DFT results

| crystal | symmetry | case | theory | volume [Å³/atom] |
|---|---|---|---|---|
| zirconium niobium antimonide (ZrNbSb) | I4/mmm, tetragonal | ε_biax = -2% in the (100) plane | DFT (PBEsol) | 20.4 |
| Mo4Pt3Rh intermetallic | Cmm2, orthorhombic | - | DFT (r2SCAN) | 14.9 |
| ZrCuIn5 intermetallic | P4/mmm, tetragonal | - | r2SCAN+SOC | 21.8 |
| Cs2Ag2Cd2Te3Se | C2 | - | DFT (PBEsol) | 31.2 |